{"compound": "Mn3GeS7", "space_group": "P1", "method": "r2SCAN+rVV10", "mean Bader charge (Mn) [e]": 1.29, "mean Bader charge (Ge) [e]": 1.38, "mean Bader charge (S) [e]": -0.75}